DFT results

We ran rev-vdW-DF2 on the reaction Ir(acac)3(g) + 11/6 (CH3)3CNH2(g) → Ir(s) + 6 CH3C(CH2)OH(g) + 5/6 CH3CCH(g) + 11/6 HCN(g) (acac: acetylacetonate) (remark: this method missed its lab check, putting depositions too far uphill) and found that its ΔE_elec of reaction is 7.94 eV, its Gibbs free energy change at 200 °C for gaseous reactants and products each at 1 bar is 2.42 eV, its Gibbs free energy change at 300 °C for gaseous reactants and products each at 1 bar is 1.38 eV and its Gibbs free energy change at 400 °C for gaseous reactants and products each at 1 bar is 0.35 eV.
When the gas-phase reaction Be(NEt2)2 → BeH(NEt2) + EtN=CHMe is calculated with transition-state theory on CCSD(T)//PBE0-D3(BJ) (remark: not checked against measurements; the saddle lies below the separated products), the log10[k∞(200 °C)/s⁻¹] is -5.4, the log10[k∞(300 °C)/s⁻¹] is -2.2 and the log10[k∞(400 °C)/s⁻¹] is 0.1.
We ran LC-ωPBE-D3(BJ)/SMD//B3LYP-D4 on NH4⁺-assisted cleavage by F⁻ of the Si–O bond in a Si(OSiH3)F2-OSiH3 cluster representing SiO2 in water (extra explicit H2O: 3, etchant: 1 mol/L, preassociated, mechanism: associative) (remark: this method missed its lab check) and found that its Gibbs free energy of the reactant complex relative to the separated reactants at 25 °C is 20.7 kJ/mol, its ΔG of the first intermediate (adduct) vs. separated reactants at 25 °C is -0.5 kJ/mol, its Gibbs free energy change ΔG on going from the separated reactants to the second TS (Si–O bond formation) at 25 °C is 28.7 kJ/mol, its Gibbs energy ΔG of the 2nd intermediate (addition complex) relative to the infinitely separated reactants at 25 °C is 13.5 kJ/mol, its free energy of the third transition state (3 hydrogen transfers) relative to the isolated reactants at 25 °C is 42.8 kJ/mol and its Int3 adduct free energy vs. free reactants (25 °C) is 34.9 kJ/mol.
We ran RPBE ΔSCF on r2SCAN+rVV10 geometries on a surface O atom (bonded to 3 Ti, and to Hf of the adsorbate; level with the adsorbate-free surface's top heavy atom) beside the adsorbed product of the step O-H* + Hf(NMe2)4 → O-Hf(NMe2)3* + HNMe2 on TiN(111) with a complete O monolayer at the would-be N positions and 1/3 ML of H bound to O (coverage 1.08 × 10¹⁴ cm⁻²) (remark: its lab check passed, but had no case like this; an idealized termination; the product may have lower forms) and found that its EB(O 1s) (EF = 0, calibrated to one experimental line) is 530.89 eV.
When the initial uptake of Mo(CO)6 after the inhibitor butyl(dimethylamino)dimethylsilane (100 Pa; a layer with a one-molecule gap in each cell wherever it stays) on adsorbate-free Mo(110) against non-crystalline Si3N4 with 4.3 NH2 and 4.3 NH per square nanometre (10 Pa precursor partial pressure) is calculated with transition-state theory on rev-vdW-DF2//r2SCAN+rVV10 (no better than guessing on published processes) (remark: this method missed its lab check on sticking probabilities; first steps on ideal surfaces, not a film's selectivity; one patch of a glass that a learned potential made; the slab has a lower form; this approach missed its lab check on selectivity; uptake on Mo(110) may be too high), the base-10 logarithm of the uptake rate on Mo(110) relative to Si3N4 at 150 °C is 13.2, the base-10 logarithm of the uptake rate on Mo(110) relative to Si3N4 at 250 °C is 11.5 and the base-10 logarithm of the uptake rate on Mo(110) relative to Si3N4 at 350 °C is 10.3.
When the gas-phase protolysis Ni(tmeda)Cl2 + CH3OH → Ni(tmeda)(CH3O)Cl + HCl (tmeda: tetramethylethylenediamine) is calculated with collision-limit rate theory on ωB97M-V//ωB97X-D3(BJ) (remark: this method missed its lab check on rates; no saddle was found, and the real rate may be far lower), the log10 per-collision reaction probability (upper bound, 100 °C, high-pressure limit) is -15.0, the log10 per-collision reaction probability (upper bound, 200 °C, high-pressure limit) is -12.0, the log10 per-collision reaction probability (upper bound, 300 °C, high-pressure limit) is -10.0 and the log10 per-collision reaction probability (upper bound, 400 °C, high-pressure limit) is -8.7.
When cation-codoped polar orthorhombic ZrO2 containing Al (3.12% of cation sites) and Ta (3.12% of cation sites) (mechanically free, single Zr30AlTaO64 SQS, monodomain, long axis as 1, polarization as 3, sign of P taken from the fluorite reference) is calculated with LDA (remark: not checked against measurements), the stiffness tensor element c11 is 385 GPa, the stiffness tensor element c22 is 388 GPa, the stiffness tensor element c33 is 376 GPa, the stiffness tensor element c23 is 131 GPa, the stiffness tensor element c13 is 121 GPa and the stiffness tensor element c12 is 156 GPa.
When Mo in an interstitial position in 4H-silicon carbide (No. 186) (μ_tot(q = +2) = 2 μB, μ_tot(q = +1) = 1 μB) is calculated with HISS (remark: the spin is unsure; the carrier changes its orbital on the way; such barriers missed their lab check, and real ones can be far lower), the Marcus hole-capture barrier, q = +1 is 0.54 eV.
We ran r²SCAN on Cl substituting for Si at the coincidence interface of Si-terminated CoSi2(111) with Ti(0001) (substituting on the most compressed Si site, one solute atom per 0.86 nm², matched at 7:12 surface cells, rotated by 10.9°, Ti strained by -2.2% and -2.2%) (remark: not checked against measurements; an idealized interface, with no sites tried inside the Ti; the partner has distorted; the host has moments that may be an artifact; the interface was relaxed in a higher electronic state; the solute relaxes over 1 Å off that site) and found that its impurity segregation energy with respect to a substitutional lattice site in bulk CoSi2 (negative if bound) is -1.18 eV.
We ran ωB97X-D3(BJ) on gaseous BH(NH2)⁻ (singlet, anion of: amidohydridoboron) (remark: more diffuse functions might bind the anion more; the ion is at best metastable) and found that its Hirshfeld charge on B is -0.61 e, its net Hirshfeld charge on the single-atom hydrogen ligand of the central boron is -0.16 e and its total Hirshfeld charge of the coordinated NH2 group is -0.22 e.
When NF2 adsorbate on a hydroxylated α-Al2O3(0001) surface with a bridging OH coverage of 15.3 per nm² (coverage 0.73 × 10¹⁴ cm⁻², molecular state) is calculated with r2SCAN+rVV10 (remark: not checked against measurements), the adsorption energy, defined as E(adsorbate/surface) − E(surface) − E(free adsorbate) is -0.25 eV.
When the gas-phase dissociative electron attachment e⁻ + SiMe(OMe)3 → SiMe(OMe)2 + OCH3⁻ is calculated with CCSD(T)//ωB97X-D3(BJ) (remark: not checked against measurements), the minimum energy thermochemically required for the reaction at 0 K is 3.80 eV.
When ZnF2(110) with one added ZnF2 unit (1.65 nm² cell) is calculated with HSE06-D3(BJ)//r2SCAN+rVV10, the vacuum-referenced valence-band maximum (VBM) of the slab is -9.48 eV and the absolute conduction band edge energy of the slab (vacuum scale) is -3.92 eV.
We ran LDA on a 5-layer stack of MoS2 in AbA CaC AbA BaB AcA stacking (stacking notation starts at the bottom, capitals mark anions) (remark: not checked against measurements) and found that its out-of-plane distance between the interfacial atomic planes of layers 1 and 2 from the bottom is 2.895 Å, its out-of-plane distance between the interfacial atomic planes of layers 2 and 3 from the bottom is 2.898 Å, its out-of-plane distance between the interfacial atomic planes of layers 3 and 4 from the bottom is 2.928 Å and its out-of-plane distance between the interfacial atomic planes of layers 4 and 5 from the bottom is 2.895 Å.
When the gas-phase dissociation Ta(CF3)F4⁺ → TaF4 + CF3⁺ is calculated with ωB97M-V//ωB97X-D3(BJ) (remark: not checked against measurements), the E_diss at 0 K is 1.81 eV.
We ran r2SCAN+rVV10 on cation-codoped polar orthorhombic Hf0.5Zr0.5O2 containing La (3.12% of cation sites) and Ta (3.12% of cation sites) (stress-free, Hf15Zr15LaTaO64 SQS supercell, one configuration) and found that its crystallographic density is 8.271 g/cc and its effective frequency of the polar phonons is 301 cm⁻¹.
We ran GGA-PBEsol on the loosely packed step along the [11-2] direction on the (111) facet of cobalt disilicide (C1 (fluorite), unreconstructed, vicinal plane: (153), terrace: 5.6 Å wide with a complete Si-Co-Si top layer, step: one layer high, edge: most stable in PBEsol at the centre of the chemical potential window, lowest coordination number: 5 (Si), excess over bulk and terraces: 1 Si per period, site: Si with coordination number 5 within 2.76 Å) and found that its z − z_bulk (z along the outward normal of the vicinal surface) is -0.22 Å and its average relative bond-length change Δd/d_bulk is -4.0 %.
When the appearance of I⁺ from gaseous BiI2 under electron impact (co-products: BiI + 2 e⁻) is calculated with CCSD(T)//ωB97X-D3(BJ) (remark: not checked against measurements), the minimum energy thermochemically required for the reaction at 0 K is 11.82 eV.
When a 4-atom Ru cluster on bare NiAl(110) (unreacted with the surface) is calculated with RPBE (remark: the same calculation in r2SCAN+rVV10 missed its lab check; its magnetic state differs between methods), the energy of the heaped or upright form less the flat-lying form is 1.79 eV.
When the gas-phase reaction GeCl3(NHtBu) → GeCl3(NH2) + Me2C=CH2 is calculated with PBE0-D3(BJ) (remark: not checked against measurements), the ΔH_rxn at 298 K is 74.9 kJ/mol and the ΔS of reaction at T = 298 K and p = 1 bar is 191 J/(mol K).
When an In atom (bonded to 5 O at 2.09 to 2.22 Å) in amorphous In-Zn mixed oxide with a molar In-to-Zn ratio of 1:2 (defect-free, melt-quenched sample 1) is calculated with r2SCAN with semicore states (remark: such values missed their lab check, which had only other elements; a learned potential made the glass; the sign means little, as η is near 1), the quadrupole coupling constant C_Q of ¹¹⁵In is 289 MHz.
We ran ωB97X-D3(BJ) on gaseous BMeCl⁺ (singlet, cation of: chloro(methyl)boron) and found that its zero-point energy correction is 1.099 eV, its lowest harmonic vibrational frequency is 294 cm⁻¹ and its max. harmonic vib. freq. is 3117 cm⁻¹.
We ran ωB97M-V//ωB97X-D3(BJ) on the gas-phase dissociation SiPhF3⁺ → SiF3 + Ph⁺ (remark: not checked against measurements) and found that its E_diss at 0 K is 3.41 eV.
When a vacancy of N at the 180° domain wall on (10-10) in wurtzite AlN (the zigzag inversion boundary IDB*, at +2% biaxial strain across the polar axis, charge +1, one defect per 93 Å² of wall, wall moving held flat) is calculated with r2SCAN on r2SCAN+rVV10 geometries (remark: not checked against measurements), the ΔE‡ for motion of the undefected domain wall, same area of wall is 2.541 eV.
When CpH adsorbed on Ru/Si-terminated CsCl-type RuSi(110) is calculated with r2SCAN+rVV10//rev-vdW-DF2 (remark: the same calculation in rev-vdW-DF2 missed its lab check on binding energies), the ΔG_ads (harmonic approximation, 200 °C, 10 Pa) is -0.12 eV, the ΔG_ads (harmonic approximation, 300 °C, 10 Pa) is 0.16 eV and the ΔG_ads (harmonic approximation, 400 °C, 10 Pa) is 0.44 eV.
We ran LAK on r2SCAN geometries on a Ga atom (bonded to 5 O; 3.35 Å from the defect) at an O vacancy (charge 0; the missing O was bonded to 1 In and 2 Ga; nearest metals Ga at 1.2 Å, In at 1.9 Å, Ga at 2.1 Å, Ga at 3.3 Å and Zn at 3.4 Å) in amorphous In-Ga-Zn oxide (In:Ga:Zn = 2:1:2) (remark: such values missed their lab check; a learned potential made the glass; it may ionize in a larger cell; the sign means little, as η is near 1) and found that its nuclear quadrupole coupling constant C_Q of ⁷¹Ga is -14.9 MHz.
We ran optB88-vdW//rev-vdW-DF2 on AlH2(N(CH3)2) adsorbed on Al-terminated θ-CuAl2(001) (remark: the same calculation in rev-vdW-DF2 missed its lab check; some starts fell apart, so it may be short-lived) and found that its energy of adsorption (negative = exothermic) is -2.31 eV and its ΔE_form (ref. Al(s), CH4(g), NH3(g), H2(g)) is -0.15 eV.
When Zn substituting for one Al atom at a depth of 1.1 Å in Al-terminated Al3Ta(110) is calculated with BEEF-vdW on rescaled rev-vdW-DF2 geometries (remark: the same calculation in rev-vdW-DF2 missed its lab check on pure metals), the substitution energy of Zn for Al relative to bulk Zn and bulk Al is 0.48 eV and the E_segr from a like site at 4.0 Å depth to this site (negative if exothermic) is 0.10 eV.
When the etch step *Mo + *OH + HF(g) → *Mo-F + H2O(g) (HF turning OH into H2O; once the site has reacted with 1 HF) on Mo(110), with half a layer of O in threefold hollows (2×1) (1.12 nm² surface cell) is calculated with r2SCAN+rVV10, the length of the Mo–F bond formed in the reaction, in the product geometry is 2.38 Å.
When an In atom (bonded to 6 O; 3.14 Å from the defect) at an O vacancy holding two H (charge +2; as one H on metal and a hydroxyl; the missing O was bonded to 1 Ga and 3 Zn; nearest metals Ga at 1.7 Å, Zn at 2.1 Å, Zn at 2.2 Å, Zn at 2.7 Å and Ga at 3.0 Å) in In-Ga-Zn oxide (amorphous, 1:3:2 metal atomic ratio) is calculated with HSE06 on r2SCAN geometries (remark: such values missed their lab check, which had only other elements; a learned potential made the glass; includes a lasting rearrangement of the glass), the quadrupole coupling constant C_Q of ¹¹⁵In is 190 MHz.
We ran r2SCAN with spin–orbit coupling on Lu2Au (No. 62) (r2SCAN-optimized geometry with lattice parameters b < a < c) and found that its G/A (ballistic) across (111) is 0.196 ×10¹⁵ S/m².
We ran r2SCAN with spin–orbit coupling + Boltzmann transport with a constant mean free path on ZrTi2Ga4 (No. 139) (cell and coordinates from the r²SCAN meta-GGA) (remark: not checked against measurements) and found that its three-axis average of the transverse orbital MR at a field-mean free path product of 100 T nm is 0.88 %, its three-axis average of the transverse orbital MR at a field-mean free path product of 1000 T nm is 33 %, its three-axis-averaged longitudinal orbital magnetoresistance at Bλ = 100 T·nm is 0.33 % and its three-axis-averaged longitudinal orbital magnetoresistance at Bλ = 1000 T·nm is 9.6 %.